First-principles data

Compound	Space group	Case	Functional	Remark	Result
C2H12Tl2N2	P21/c	-	rVV10	-	hole mass (harmonic mean over directions) 1.595 m_e
orthorhombic diniobium pentoxide	Pmma	-	r2SCAN meta-GGA	-	hole mass (harmonic mean over directions) 1.742 m_e
Xe	P63/mmc	-	r2SCAN+D3(BJ)	-	hole mass (harmonic mean over directions) 1.678 m_e; shear modulus (Hill average) 1.84 GPa; Young's modulus (Hill average) 4.57 GPa; elastic constant C11 5.66 GPa; elastic constant C12 2.03 GPa
monoclinic KSbF4	C2	-	r2SCAN meta-GGA	doubtful	hole mass (harmonic mean over directions) 4.242 m_e
orthorhombic barium metatitanate	-	[001]–[010] shear strain: +1.8%	PBEsol+D3(BJ)-ATM	doubtful	hole mass (harmonic mean over directions) 1.174 m_e
high quartz (silicon(IV) oxide)	-	uniaxial strain ∥ [0001]: -1.6%	DFT (PBEsol)	doubtful	hole mass (harmonic mean over directions) 2.415 m_e
rhombohedral SrSnZr2O6	R3	pressure: 4 GPa	WC	-	hole mass (harmonic mean over directions) 2.511 m_e
MgSn2O3	C2/m	-3% biaxial strain in the (001) plane	DFT-LDA	-	hole mass (harmonic mean over directions) 0.916 m_e
rhombohedral Li4CuBr5	R3m	+2% uniaxial deformation along [11-20], cell otherwise fixed	DFT (PBEsol)	-	hole mass (harmonic mean over directions) 1.093 m_e; energy relative to the unstrained cell 0.994 meV/atom; uniaxial stress, positive in tension 0.764 GPa
NaCu2VSe4	P-42m	-	vdW-DF3-opt1	doubtful	hole mass (harmonic mean over directions) 0.666 m_e
orthorhombic CH4N2Se	P21212	pressure: 3 GPa	N12	doubtful	hole mass (harmonic mean over directions) 1.006 m_e
rhombohedral GaAl3BP5	R3m	(10-10) in-plane biaxial strain of -0.5%	DFT (PBEsol)	-	hole mass (harmonic mean over directions) 0.307 m_e; energy relative to the unstrained cell 0.584 meV/atom; mean in-plane stress, positive in tension -0.978 GPa
monoclinic RbCrSe2	C2/c	-	r2SCAN meta-GGA	-	hole mass (harmonic mean over directions) 1.728 m_e; largest spin moment on one atom 2.318 μB
MgZn7Se8	I-42m	-	DFT (PBEsol)	-	hole mass (harmonic mean over directions) 0.248 m_e
trigonal Ce2HfO6	P-3m1	-	r2SCAN+rVV10	-	hole mass (harmonic mean over directions) 1.871 m_e
orthorhombic Zn2OCl2	Fddd	-	DFT (PBEsol)	-	hole mass (harmonic mean over directions) 1.261 m_e